Q: What does DFT (r2SCAN) give for Sc3Ge2 (P4/mbm)?
A: The formation enthalpy is -0.8 eV atom⁻¹.

Q: What does DFT (r2SCAN) give for gadolinium thulium molybdenum oxide (Gd<sub>7</sub>TmMo<sub>12</sub>O<sub>48</sub>) (Cm, #8)?
A: The formation enthalpy is -2.7 eV atom⁻¹.

Q: What does DFT (r2SCAN) give for hafnium zirconium nitride (HfZr<sub>3</sub>N) (Pmn2<sub>1</sub>, #31)?
A: The formation enthalpy is -0.8 eV atom⁻¹.

Q: What does r2SCAN+rVV10 give for ordered Mg<sub>0.75</sub>Cd<sub>0.25</sub>Se (I-42m, #121)?
A: The formation enthalpy is -1.3 eV atom⁻¹.

Task: estimate the r2SCAN+rVV10 result for SrCdGeS4 (Ama2).
Answer: formation enthalpy -1.2 eV atom⁻¹

Task: estimate the hybrid DFT (HSE06) result for cubic barium tin oxide (Pm-3m, #221).
Answer: formation enthalpy -2.3 eV atom⁻¹

Q: What does r2SCAN+rVV10 give for strontium zinc sulfide (Sr<sub>2</sub>ZnS<sub>3</sub>) (Pnma, #62)?
A: The formation enthalpy is -2.0 eV atom⁻¹.

Q: What does DFT-PBEsol give for SbAs3Te6 (Cm)?
A: The formation enthalpy is 0.0 eV atom⁻¹.